First-principles data

HfO2 (Pca2_1), pair made of a substitutional Ti impurity at the Hf site and an O vacancy, charge +1, spin 1/2, on the O site with 4 Hf at a mean 2.18 Å, about C1 symmetry, nucleus: Hf with 7 O at 2.03 to 2.26 Å, 3.36 Å from the atom with the most spin by hybrid DFT (HSE06) (remark: hardly checked against measurements for such a metal; the electron may be partly the host's own; the isotropic part lacks core polarization) → hafnium-177 hyperfine interaction tensor eigenvalue closest to zero 9.90 MHz, hafnium-177 hyperfine interaction tensor eigenvalue with the middle absolute value 10.5 MHz, largest-magnitude principal value of the ¹⁷⁷Hf hyperfine tensor 11.1 MHz
HfZrO4 (Pc), pair made of a substitutional N impurity at the O site and a substitutional Ta impurity at the Hf site, polar orthorhombic phase, Hf and Zr in alternate (001) planes, charge +1, spin 1/2, on the O site with 2 Hf and 1 Zr at a mean 2.11 Å, about C1 symmetry, nucleus: Hf with 6 O at 2.03 to 2.24 Å and 1 N at 2.25 Å, 2.25 Å from the atom with the most spin by hybrid DFT (HSE06) (remark: hardly checked against measurements for such a metal; this charge is never the stable one; the isotropic part lacks core polarization) → hafnium-177 hyperfine interaction tensor eigenvalue closest to zero -14.7 MHz, hafnium-177 hyperfine interaction tensor eigenvalue with the middle absolute value -15.3 MHz, largest-magnitude principal value of the ¹⁷⁷Hf hyperfine tensor -16.7 MHz